{"compound": "Hf3Cu", "space_group": "P4/mmm", "system": "Zn substituting for Cu, 1 in 8", "method": "BEEF-vdW", "remark": "doubtful: it includes the strain energy of another functional's geometry", "energy of substitution [eV]": 0.03}
{"compound": "monoclinic Bi2O5Sr2", "space_group": "P21/c", "system": "cadmium dopant on a bismuth site (Cd_Bi), 1 in every 8 substituted", "method": "PBEsol", "energy of substitution [eV]": 2.16}
{"compound": "monoclinic GaIn6Sb7", "space_group": "C2/m", "system": "zinc dopant on an indium site (Zn_In) (site 1 of 3), 1 in every 18 substituted", "method": "PBEsol", "energy of substitution [eV]": 0.31}
{"compound": "tetragonal NiRh2Sc", "space_group": "P4/mmm", "system": "silver dopant on a rhodium site (Ag_Rh), 1 in every 16 substituted", "method": "PBEsol", "energy of substitution [eV]": 0.62}
{"compound": "CGaTa2 MAX phase", "space_group": "P63/mmc", "system": "nickel dopant on a gallium site (Ni_Ga), 1 in every 8 substituted", "method": "PBEsol", "remark": "doubtful", "energy of substitution [eV]": 0.91}
{"compound": "A15 Nb3Si", "system": "germanium dopant on a silicon site (Ge_Si), 1 in every 8 substituted", "method": "r2SCAN", "energy of substitution [eV]": 0.29}
{"compound": "purple plague (Al2Au)", "system": "zinc dopant on an aluminum site (Zn_Al), 1 in every 16 substituted", "method": "HSE06", "remark": "doubtful: it includes the strain energy of another functional's geometry", "energy of substitution [eV]": 0.55}
{"compound": "trigonal ordered In0.5Al0.5As0.75Sb0.25", "space_group": "P3m1", "system": "sulfur dopant on an antimony site (S_Sb), 1 in every 4 substituted", "method": "PET-OMAD-S+D3(BJ) (machine-learned potential)", "energy of substitution [eV]": -1.29}
{"compound": "monoclinic CoNa2O4Sn", "space_group": "P2/m", "system": "nitrogen dopant on an oxygen site (N_O) (3-fold site), 1 in every 16 substituted", "method": "r2SCAN", "energy of substitution [eV]": 4.18}
{"compound": "LaIrAl6", "space_group": "P4/mmm", "system": "Ge substituting for Al (9-fold site), 1 in 24", "method": "AM05", "remark": "doubtful: it includes the strain energy of another functional's geometry", "energy of substitution [eV]": 0.28}
{"compound": "cubic CuInNbRh", "space_group": "F-43m", "system": "vanadium dopant on a niobium site, 1 in every 8 substituted", "method": "TM", "remark": "doubtful: it includes the strain energy of another functional's geometry", "energy of substitution [eV]": 0.56}
{"compound": "Zn2SeTe", "space_group": "P3m1", "system": "Br substituting for Te (site 4 of 4), 1 in 12", "method": "HSE06", "remark": "doubtful", "energy of substitution [eV]": 1.33}